the study of a defect (r2SCAN, against HSE06's band edges) run on ZnAl2GeN4 [I-42m, tetragonal], Ni_{i} finished: defect formation energy for a midgap Fermi level, minimized over the allowed atomic chemical potentials = 5.42 eV, interstitial formation energy at mid-gap (elemental reference) = 4.32 eV
r²SCAN run on NaV3O8 [P21/m, monoclinic], (10-3) face (remark: perhaps lowered by a distortion) finished: E_surf = 0.49 J/m^2
a hydrogen-like model (on r2SCAN+rVV10's band mass) run on ordered Hg0.5Cd0.5Te [P-4m2, tetragonal], Zn_{i} (remark: a hydrogen-like estimate) finished: DD-RSH-CAM donor ionization energy = 0.00 eV, distance of the deepest charge transition level from the closer band edge, calculated with DD-RSH-CAM = 0.01 eV
r²SCAN run on NaZrNi [Cmcm, orthorhombic] finished: shear modulus G = 18 GPa, Young modulus = 46 GPa